Compound, Space group, Theory, Remark, E_f [eV per atom]
Sr-Ni-Au-In compound Sr₄Ni₃AuIn₄, No. 6, MACE-MPA-0 (machine-learned potential), -, -0.4
ordered Ta₀.₅Nb₀.₅WSe₃Te, No. 156, MS-PBEl, doubtful: it includes the strain energy of another functional's geometry, -0.3
MgHg₂Be₂Te₅ (magnesium mercury beryllium telluride), No. 160, DFT (PBEsol), -, -0.3
CdGeTeO₆, No. 149, RPA@r2SCAN, -, -1.5
GeBi₂Se₂Te₂, No. 166, HSE06 hybrid DFT, doubtful: it includes the strain energy of another functional's geometry, 0.1
C₁₀H₈Br₂I₂Sb₂Pt, No. 2, HSE06+D3(BJ), doubtful: it includes the strain energy of another functional's geometry, 0.1
Fe₄As₅O₁₃, No. 2, r2SCAN meta-GGA, not the ground state, -1.4
CaTiBr6, R-3, r2SCAN meta-GGA, -, -1.8